- Ir3CuZn2Al2 (space group #123), element: Cu: PET-OMAD, harmonic, on a structure that the potential relaxed and DFT didn't 1D u_rms (Cu, 298 K, ML potential) 0.090 Å